Crystal, Symmetry, Case, Method, Remark, Result
electron-induced dipolar dissociation of gaseous Y(OH)2 into Y(OH)⁺ and OH⁻, -, -, CCSD(T)//ωB97X-D3(BJ), not checked against measurements, thermodynamic threshold (T = 0 K) 9.33 eV
the aqueous cleavage of the Si-O bond of Si(OH)3-OSiH3 (a cluster model of SiO2) by H2O2 (keeping its O-O bond), -, "3 further explicit waters, etchant at 1 mol/L, associative path", ωB97M-V/SMD//B3LYP-D4, this method missed its lab check, "maximum Gibbs energy rise from the reactants or any minimum to a later transition state at 25 °C 89.8 kJ mol⁻¹; log10 k (Eyring, per bond, k in s⁻¹, 25 °C, 1 M etchant) -2.9; log10 of the dilute-limit bimolecular TST rate constant per bond in M⁻¹ s⁻¹ at 25 °C -2.9"
"unsupported w-GaN(0001) film (P6_3mc, 2 cation layers)", -, "bare, faces named by its polarization as cut", r2SCAN+rVV10, "not checked against measurements; the film left that phase as it relaxed, and what it became depends on the search", average bond length of 3-fold coordinated N at the negative polar surface 1.84 Å; mean net atomic charge from Bader analysis for nitrogen bonded to 3 cations on the face at the negative end of the polarisation -1.64 e
gas-phase ion-pair formation e⁻ + SbMe2(SMe) → SbMe(SMe)⁺ + CH3⁻ + e⁻, -, -, r2SCAN-D4//ωB97X-D3(BJ), not checked against measurements, thermodynamic threshold (T = 0 K) 9.32 eV
the gas-phase dissociation Si(O)Me2⁻ → Si(O)Me⁻ + CH3, -, -, ωB97M-V//ωB97X-D3(BJ), not checked against measurements, ΔE_diss(0 K) 2.00 eV
bcc-W(110) + 1 Ru adatom/cell, -, slab supercell with a 114 Å² surface area per side, PBEsol + Boltzmann transport, the same calculation in r2SCAN missed its lab check, "surface diffuseness 1 − p (0 = fully specular) 0.303; ⟨Δρ·d⟩ per surface, average over current directions, thick film 4.06 μΩ cm nm; one surface's contribution to (ρ − ρ0)d in a thick film with current along [001] 4.66 μΩ cm nm; one surface's contribution to (ρ − ρ0)d in a thick film with current along [1-10] 3.46 μΩ cm nm; diffuse scattering cross-section per defect, σ_diff 27.6 Å²; added resistivity × thickness versus the clean surface, scaled to one defect per nm² 3.71 μΩ cm nm"
hydroxylated α-Al2O3(0001) with a bridging OH density of 15.3 nm⁻², -, "band of the bend of OH bonded to two Al (mixed with the Al-O stretch of OH bonded to two Al; the 5th highest in wavenumber of 5 such; 2 modes per cell) at the reacting site after the step O-H* + MoCl5 → O-MoCl4* + HCl, cell area 1.4 nm²", rev-vdW-DF2, "such values missed their lab check in r2SCAN+rVV10; the product may have lower forms; less sure, as it couples to atoms that were held", intensity-weighted band center in the harmonic approximation 708 cm^-1
L12 ZrRh3, -, at the r2SCAN equilibrium geometry, DFT (r2SCAN), -, average Fermi velocity 5.67 ×10⁵ m/s
second transition state in the aqueous cleavage of the Si-C bond of Si(OH)3-CH2SiH3 (a cluster model of SiC or SiCO) by F⁻, -, "3 further explicit waters, etchant at 1 mol/L, associative path; at this point: Si-C breaks and H transfer", B3LYP-D4/C-PCM, -, Si–C distance to the leaving group 2.790 Å; imag. freq. (abs. value) 291 cm^-1
amorphous In-Ga-Zn-O (In:Ga:Zn = 5:1:6), -, "In atom (bonded to 5 O; 3.57 Å from the defect) at an O vacancy (charge +2; the missing O was bonded to 1 In and 3 Zn; nearest metals Zn at 2.0 Å, In at 2.3 Å, Zn at 2.4 Å, Zn at 2.5 Å and In at 3.6 Å)", HSE06 on r2SCAN geometries, "such values missed their lab check, which had only other elements; a learned potential made the glass", C_Q(¹¹⁵In) -81 MHz
gadolinium-doped wurtzite AlN (8.33% of cation sites), -, "(0001)-oriented film at +3% biaxial strain, single Al44Gd4N48 special quasirandom structure, monodomain", DFT (r2SCAN), the same calculation in r2SCAN+rVV10 missed its lab check, "piezoelectric charge constant d33,f of a clamped film, perpendicular to the film plane 8.25 pm/V"
CH2CHCHCH* → CHCHCHCH* + H* on Ru(0001), -, -, rev-vdW-DF2, -, "C-H bond length in the transition state (breaking bond) 1.46 Å; absolute value of the transition-state imaginary frequency, frozen slab 765 cm^-1; net adsorbate charge at the transition state from Bader analysis -0.74 e; E_ZPE(TS) − E_ZPE(IS) -0.16 eV"
wurtzite AlN with Sc on 25% of the cation sites, -, "(0001) film at -3% biaxial strain, one quasi-random Al36Sc12N48 cell", DFT (PBEsol), not checked against measurements, cell parameter a 3.130 Å; lattice constant c 5.143 Å
wurtzite Al0.67Sc0.33N(0001) film sandwiched between two Pt(111) electrodes under short-circuit boundary conditions, -, "8 cation planes thick, ordered alloy with zigzag chains of the rarer cation, fcc Pt strained to fit the film, abrupt single-domain model, with 1/3 N added for each outermost cation at its top interface, at the bottom electrode", PBEsol with a finer k-mesh on r2SCAN+rVV10 geometries, the same calculation in r2SCAN+rVV10 missed its lab check; includes any change in the interface's bonding, change in electron Schottky barrier height on polarization reversal (P away from minus toward the electrode) -0.30 eV
a free-standing (011) film of 4 cation layers cut from polar orthorhombic (Pca21) ZrO2, -, "polar axis c, bare, faces named by its polarization as cut", LDA on r2SCAN+rVV10 geometries, not checked against measurements, parent bulk phase energy with the monoclinic (P21/c) bulk set to zero 40.1 meV per cation
amorphous Ga-Zn oxide (Ga:Zn = 1:1), -, "Zn atom (with a share of the trapped electrons; neighbours O at 1.95, 2.06 and 2.08 Å; nearest metal Zn at 2.41 Å; 2.5 Å from the defect) at interstitial H (charge -1; as a hydroxyl; nearest metals Ga at 2.5 Å, Ga at 2.5 Å, Zn at 2.5 Å, Zn at 2.6 Å and Zn at 2.8 Å)", DFT (r2SCAN), "not checked against measurements; a learned potential made the glass; metals trap two of the electrons, and in HSE06 such forms are almost never as stable as charge +1; without the cell's charged background, about 0.2 eV higher per unit of positive charge; with the core hole its sign may differ", "Zn 1s XPS binding energy shift (initial-state approximation) referenced to the mean of all Zn sites in the defect-free film 0.08 eV; Zn 1s binding energy shift in the initial-state approximation, relative to the same atom without the defect 0.05 eV"
one Ar atom on free-standing graphene with a six-atom hole (one ring), -, -, transition-state theory on HSE06-D3(BJ) on r2SCAN+rVV10 geometries, "not checked against measurements; rough, by a factor of ten or more; no tunnelling", "log10(k/s⁻¹) for crossing the permeation barrier, per pore, from the gas at 1 bar and 25 °C -0.4; log10(k/s⁻¹) for crossing the permeation barrier, per pore, from the gas at 1 bar and 400 °C 3.4"
tetragonal (P42/nmc) ZrO2 with Er on 6.25% of the cation sites and compensating vacancies on 1.56% of the O sites, -, "clamped to the polar phase's (111) plane at +2% biaxial strain, in its own lowest orientation, one quasi-random Zr30Er2O63 cell", DFT (PBEsol), "the same calculation in r2SCAN+rVV10 missed its lab check; the tetragonal cell is distorted, and is tetragonal only on average", "mean static relative permittivity at constant strain 37.5; static relative permittivity perpendicular to the film plane, strain held fixed, 4-fold axis inclined about 55° to the normal 28.5; ε_min^S (static, smallest principal value) 21.9; middle eigenvalue of the static dielectric tensor at fixed strain 34.4; highest principal static k value at fixed strain 56.4"
single Ir adatom on a pseudomorphic two-layer Pt film on Ir(111), -, -, RPBE, not checked against measurements; functionals disagree on its spin; the added element's arrangement is assumed, lowest hopping diffusion barrier 0.209 eV
monoclinic (P21/c) Hf0.25Zr0.75O2 with Y on 12.5% of the cation sites and compensating vacancies on 3.12% of the O sites, -, "stress-free, one quasi-random Zr21Hf7Y4O62 cell", DFT-LDA, -, "mean static relative permittivity at constant strain 18.5; ε_min^S (static, smallest principal value) 16.0; middle eigenvalue of the static dielectric tensor at fixed strain 18.9; highest principal static k value at fixed strain 20.6"
"amorphous SiO2 with a methylated surface, used as a model of SiOCH, having 2.8 Si-CH3 and 1.4 OH per square nanometer", -, "reaction [C4H7O2]* + Ru(EtCp)2 → EtCp* + [C4H7O2]Ru(EtCp) (Ru(EtCp)2 = bis(ethylcyclopentadienyl)ruthenium) at a full inhibitor layer of butanoic acid (bound by nPrCOOH + OH* → C4H7O2* + H2O; 0.7 per nm²), 1.45 nm² supercell", r2SCAN+rVV10, "not checked against measurements; a higher saddle may lie on the way; from a constrained structure, not a true saddle; one patch of a glass that a learned potential made; the slab may have a lower form", apparent barrier (transition state vs. separated reactants) 2.33 eV; activation barrier from the adsorbed state 3.02 eV
polar orthorhombic (Pca21) ZrO2 with Sc on 6.25% of the cation sites and compensating vacancies on 1.56% of the O sites, -, "(111) film at -2% biaxial strain, one quasi-random Zr30Sc2O63 cell, uniform polarization reversal through the tetragonal structure", HSE06 on r2SCAN+rVV10 geometries, -, calculated electronic band gap (at the transition state) 5.26 eV
rutile TiO2 with 1 Al for Ti and 1 interstitial H in 8 formula units, -, "lowest arrangement found, (110) film at 0% biaxial strain, space group P1", HSE06 on r2SCAN+rVV10 geometries, not checked against measurements, calculated electronic band gap 3.72 eV
gaseous GaMe2(OPh), -, name: dimethyl(phenoxo)gallium, ωB97M-V without VV10//ωB97X-D3(BJ), not checked against measurements, mean electronic polarisability at zero frequency 18.9 Å3
NiAl(110)-supported Ag_4 cluster (bare support), -, no reaction with the surface, r2SCAN+rVV10, "this method missed its lab check; a larger cell may hold a lower, longer shape", energy of the heaped or upright form less the flat-lying form 0.50 eV
bare TiN(100), -, "MoCl5 adsorbed on a full inhibitor layer of aniline (bound by aniline → C6H6N* + ½ H2; 4.5 per nm²), less one molecule per cell,, 1.78 nm² cell", rev-vdW-DF2//r2SCAN+rVV10, "not checked against measurements; the adsorbed precursor is ionized, so this holds only at about one per cell", "energy of molecular adsorption, with negative values meaning bound -1.14 eV"
CCHCHCCHC* → CCHCHC* + CHC* on the Si-terminated C49-TiSi2(021) surface (a < c < b), -, -, rev-vdW-DF2, -, "C···C distance in the TS, breaking bond 2.11 Å; absolute value of the transition-state imaginary frequency, frozen slab 234 cm^-1; net adsorbate charge at the transition state from Bader analysis -4.46 e; E_ZPE(TS) − E_ZPE(IS) -0.08 eV"
exchange reaction TaBr5(g) + SiCl4(g) → TaBr4Cl(g) + SiBrCl3(g), -, -, PW6B95-D3(BJ)//ωB97X-D3(BJ), not checked against measurements, ΔH of reaction at 298 K 5.1 kJ mol⁻¹
gas-phase ion-pair formation e⁻ + Hf(NMe2)3(OEt) → Hf(NMe2)3⁺ + OEt⁻ + e⁻, -, -, r2SCAN-D4//ωB97X-D3(BJ), not checked against measurements, thermodynamic threshold (T = 0 K) 8.77 eV
amorphous Ta2O5 with 4.7 OH/nm², -, "inhibitor layer of pyridine (bound by pyridine → pyridine*), 0.8 molecules per nm² in a 1.27 nm² surface cell", r2SCAN+rVV10, one patch of a glass that a learned potential made; the slab has a lower form, θ_vdW 0.21; diameter of the largest pinhole in the layer 9.5 Å; mean vertical distance from the surface to the molecules' topmost atoms 1.9 Å
polar orthorhombic (Pca21) Hf0.5Zr0.5O2 with Ca on 3.12% of the cation sites and compensating vacancies on 1.56% of the O sites, -, "ε = +1% (biaxial), (111) film, Zr16Hf15CaO63 SQS supercell, uniform P reversal, oxygen moving across the cation planes via a Pbcm structure", DFT-LDA, not checked against measurements, barrier height for polarization switching 155.7 meV per formula unit; energy difference between the reversed and initial states at fixed dopant positions 0.1 meV per formula unit; spontaneous polarization Ps (half the switched charge along c) 67.0 μC cm⁻²
Nb2SnC MAX phase, P63/mmc, -, DFT (r2SCAN), not checked against measurements, "ρ₀λ product along a (constant mean free path approximation) 9.78 ×10⁻¹⁶ Ω m²; (ρ₀λ)_c, constant mean free path 18.1 ×10⁻¹⁶ Ω m²; ρλ averaged over directions at constant λ 11.5 ×10⁻¹⁶ Ω m²"